DFT results

La₂CuAu in Pmc2₁, no. 26 was studied in r2SCAN meta-GGA, where its Au 5d orbital occupancy per atom equals 9.5 and its DOS-weighted average of E − EF over occupied Au 5d states equals -5.24 eV. V₃MnRh₄ in Pmc2₁, no. 26 was studied in r2SCAN meta-GGA, where its V 3d orbital occupancy per atom equals 3.8, its DOS-weighted average of E − EF over occupied V 3d states equals -2.33 eV, its Mn 3d orbital occupancy per atom equals 5.6, its DOS-weighted average of E − EF over occupied Mn 3d states equals -2.79 eV, its Rh 4d orbital occupancy per atom equals 8.3 and its DOS-weighted average of E − EF over occupied Rh 4d states equals -3.26 eV.